[r2SCAN+rVV10] HF adsorbed on amine-functionalized monoclinic HfO2(001) with bridging NH2 and bridging OH at 3.8 and 3.8 per nm², respectively, molecular adsorption, coverage 0.95 nm⁻² (remark: the surface is metastable, as it has a lower form; at best metastable, as a reacted form is lower in r2SCAN+rVV10): shortest adsorbate–surface H–Hf distance = 2.75 angstrom, minimum H-bond length, adsorbate F-H···O (H···acceptor distance) = 1.56 angstrom, largest F-H bond length change, adsorbed minus free molecule = 0.046 angstrom